formula	case	method	remark	result
β-Si₃N₄(0001) with respective NH₂ and NH surface densities of 6.0 and 6.0 nm⁻²	reaction N-H* + SiMe3(NHSiMe3) → N-SiMe2(NHSiMe3)* + CH4 (first ligand exchange), A_cell = 1.50 nm²	r2SCAN+rVV10	-	highest occupied level of the slab (after the step, with any gaseous product gone, relative to vacuum) -4.58 eV; lowest unoccupied level of the slab (after the step, with any gaseous product gone, relative to vacuum) -0.74 eV; change in the cell's outward dipole (after the step, with any gaseous product gone, from the surface before the step) -0.27 e Å
amorphous Al₂O₃ with 7.2 OH per 100 Å² of surface	full inhibitor layer of trimethylamine (bound by NMe3 → NMe3*), 1.11 nm² slab cell, inhibitor loading 0.9 molecules/nm²	r2SCAN+rVV10	another form might fill its gaps; one patch of a glass that a learned potential made; the slab has a lower form; this layer may not form	highest occupied level of the slab (relative to vacuum) -6.22 eV; lowest unoccupied level of the slab (relative to vacuum) -1.57 eV
clean p(2×2)-reconstructed Si(100) surface with asymmetric (buckled) dimers after uptake of 10.2 F atoms/nm²	1.18 nm² slab cell	r2SCAN+rVV10	a rebuilt layer, which a real surface needn't reach; this method missed its lab check on level shifts	highest occupied level of the slab (relative to vacuum) -6.71 eV; lowest unoccupied level of the slab (relative to vacuum) -5.45 eV
amorphous HfO₂ with 6.7 OH per 100 Å² of surface	full inhibitor layer of (tert-butyl)(dimethylamino)dimethylsilane (bound by SiMe2(tBu)(NMe2) + H* → SiC6H15* + C2H7N), 1.19 nm² slab cell, inhibitor loading 1.7 molecules/nm²	r2SCAN+rVV10	one patch of a glass that a learned potential made; this layer may not form	highest occupied level of the slab (relative to vacuum) -5.69 eV; lowest unoccupied level of the slab (relative to vacuum) -1.40 eV
(101) surface of α-cristobalite SiO₂ with 4.9 Q³ silanols per nm²	reaction O-InMe2* + H → O-InMe(CH2)* + H2 (hydrogen abstraction by a radical; following O-H* + InMe3 → O-InMe2* + CH4; the grafted In is bonded to one O and one OH of the surface), A_cell = 1.63 nm²	r2SCAN+rVV10	-	highest occupied level of the slab (after the step, with any gaseous product gone, relative to vacuum) -5.90 eV; lowest unoccupied level of the slab (after the step, with any gaseous product gone, relative to vacuum) -2.77 eV; change in the cell's outward dipole (after the step, with any gaseous product gone, from the surface before the step) -0.02 e Å
hydroxylated m-ZrO₂(-111) with 4.5 × 10¹⁴ bridging OH/cm²	inhibitor layer of aniline (bound by aniline + OH* → C6H6N* + H2O), 1.33 nm² slab cell, inhibitor loading 0.8 molecules/nm²	r2SCAN+rVV10	-	highest occupied level of the slab (relative to vacuum) -5.14 eV; lowest unoccupied level of the slab (relative to vacuum) -2.14 eV
GaN(10-10) with coadsorbed OH (one on each surface Ga) and H (one on each surface N)	etch step *NH + HBr(g) → Br (held as an anion, near the surface but with no covalent bond to it) + *NH-H (HBr splitting its H-Br bond), A_cell = 0.99 nm²	r2SCAN+rVV10	-	highest occupied level of the slab (before the step, relative to vacuum) -6.52 eV; lowest unoccupied level of the slab (before the step, relative to vacuum) -3.64 eV
Ge(100)(2×1) with two H atoms per dimer (one on each Ge)	etch step (*Ge)2(*GeH)GeH + HF(g) + NH3(g) → (*Ge)2(*GeH)GeF + H2(g) + NH3(g) (HF replacing H, with NH3 as the proton's relay), A_cell = 1.28 nm²	r2SCAN+rVV10	its k-points omit Γ, so the gap may be too wide	highest occupied level of the slab (before the step, relative to vacuum) -4.92 eV; lowest unoccupied level of the slab (before the step, relative to vacuum) -3.54 eV; highest occupied level of the slab (after the step, with any gaseous product gone, relative to vacuum) -5.22 eV
2×1-reconstructed silicon (001) surface passivated with hydrogen	neutral N atom on Si's site, A_cell = 2.36 nm²	r2SCAN+rVV10	includes a rearrangement of the surface; its k-points omit Γ, so the gap may be too wide	highest occupied level of the slab (with N in the top atomic layer, relative to vacuum) -3.82 eV; lowest unoccupied level of the slab (with N in the top atomic layer, relative to vacuum) -3.60 eV; highest occupied level of the slab (with N in the third atomic layer (between the dimer rows), relative to vacuum) -5.02 eV; lowest unoccupied level of the slab (with N in the third atomic layer (between the dimer rows), relative to vacuum) -4.03 eV
ZrF₄ (β polymorph), (100) surface	1.54 nm² slab cell	r2SCAN+rVV10	-	highest occupied level of the slab (relative to vacuum) -10.82 eV; lowest unoccupied level of the slab (relative to vacuum) -5.26 eV
4H-SiC(0001) with a monolayer of H (one on each outermost Si atom)	etch step (*C)2SiF2 + HF(g) → (*C)SiF3 + *CH (HF breaking the Si-C back bond; once the site has reacted with 1 HF), A_cell = 0.98 nm²	r2SCAN+rVV10	on the hexagonally stacked one of this polytype's two terraces	highest occupied level of the slab (before the step, relative to vacuum) -6.38 eV; lowest unoccupied level of the slab (before the step, relative to vacuum) -3.60 eV; change in the cell's outward dipole (at the transition state, from the surface before the step) -0.06 e Å
Si0.5Ge0.5(100)-(2×1), with one H on each dimer atom	etch step (*Si)2SiH2 + H(g) → (*Si)SiH3 + *Si• (H• breaking the Si-Si back bond; once the site has reacted with 1 H2), at a site with one Si that starts bonded to H at 1.49, H at 1.49, Si at 2.35 and Si at 2.35 Å, whose 2.35 Å bond breaks, 1.22 nm² cell	r2SCAN+rVV10	its k-points omit Γ, so the gap may be too wide; one random arrangement of the alloy	highest occupied level of the slab (before the step, relative to vacuum) -5.07 eV; lowest unoccupied level of the slab (before the step, relative to vacuum) -3.31 eV